Computed values

| Crystal | Space group | Case | Theory | Net moment [μB per atom] |
|---|---|---|---|---|
| Sc3FeSe6 | R-3 | - | HLE17 | 0.50 |
| MnFeCo3Ni3 | Cccm | -1% biaxial strain in the (001) plane | hybrid DFT (HSE06) | 1.86 |
| Ni7Sn | P-6m2 | in the Ni7Ge lattice | DFT (r2SCAN) | 0.41 |
| La2NiGaO6 | C2/m | spins alternating (010) planes | DFT (r2SCAN) | 0.00 |
| PbMn4Se2Te3 | I-4m2 | - | DFT-PBEsol | 1.94 |
| PtRuF6 | P312 | in the NiRuF6 lattice | DFT (r2SCAN) | 0.00 |
| Co2Pt2Ni3 | R3m | - | DFT-PBEsol | 0.87 |
| plutonium monosulphide | P6_3/mmc | initially wurtzite | HSEsol | 2.99 |